First-principles data

A surface Pt atom (bonded to 9 Pt, and to N of the adsorbate; 0.2 Å above the adsorbate-free surface's top heavy atom; one of 2 alike) beside intact adsorbed SiMe2(NMe2)2 on bare Pt(111) (coverage 0.94 per nm²) was studied in r2SCAN on r2SCAN+rVV10 geometries, where its Bader charge of Pt (ground state) equals 0.08 e and its Bader charge of Pt (with the core hole, counting its charge) equals 0.11 e. Within DFT (r2SCAN), a single additional Pt atom in cubic tantalum(IV) carbide (space group Fm-3m) (on a C site, having kicked out the C atom) is found to have a Bader charge of Pt of -1.19 e, a magnetic moment of Pt of 0 μB, a relaxation volume of 24.6 Å³, a shortest Pt-C distance of 2.03 Å and a shortest Pt-Ta distance of 2.49 Å. Pt interstitial in hydrogenated amorphous silicon carbonitride (a-SiCN:H, 39 at.% H) (q = 0, mean over supercells) was studied in DFT (r2SCAN) (remark: the glass is a bond-switching model), where its Bader charge of Pt (at the transition state of migration) equals -0.38 e, its net spin moment (at the transition state of migration) equals 0.0 μB, its distance from Pt to its nearest atom (at the transition state of migration) equals 1.75 Å and its strain energy of the glass (at the transition state of migration) equals 2.58 eV. Within DFT (r2SCAN), vacancy-mediated platinum diffusion in tetragonal Nb<sub>4</sub>N<sub>3</sub> (space group I4/mmm) (on the Nb sublattice, in a pair with one Nb vacancy) is found to have a Bader charge of Pt (in the lowest state) of -0.70 e, a magnetic moment of Pt (in the lowest state) of 0 μB, a relaxation volume (in the lowest state) of 1.0 Å³, a shortest Pt-N distance (in the lowest state) of 2.55 Å and a shortest Pt-Nb distance (in the lowest state) of 2.60 Å.